First-principles data

According to r2SCAN+rVV10 on rev-vdW-DF2 geometries, an ordered monolayer of the amine C18H39N (R-NH2 → RNH2*, R = octadecyl) on adsorbate-free anatase TiO₂(101) (molecular coverage 2.58 nm⁻², 1 per periodic cell) (remark: this kind of calculation missed its lab check; such changes were mostly too negative) has a coating-induced vacuum level shift without band bending of -1.83 eV.

At the HSE06 on r2SCAN+rVV10 geometries level, an unsupported 6-cation-layer HfO₂ (100) slab cleaved from the monoclinic P21/c phase (NH₃ uptake: 1 per 27 Å² per face) (remark: not checked against measurements; sensitive to the arrangement of H) shows an absolute electrostatic potential energy difference between the vacuum regions on either side of the slab of 0.01 eV and a Δ(E_vac − E_VBM) relative to the bare film (bulk VBM, mean of the two faces) of -2.12 eV.

According to B2GP-PLYP-D3(BJ)//ωB97X-D3(BJ), electron-impact ion-pair formation from gas-phase SeO₂(OH)₂ yielding SeO₂(OH)⁺ and OH⁻ (remark: not checked against measurements) has a thermochemical threshold Eth(0 K) of 11.25 eV.

According to r2SCAN on r2SCAN+rVV10 geometries, a C atom (bonded to 2 H, C and Si) of intact adsorbed Si(nPr)(OMe)3 on bare (111)-oriented copper surface (0.67 nm⁻² coverage) has a Bader effective charge of carbon in the ground state of -0.69 e.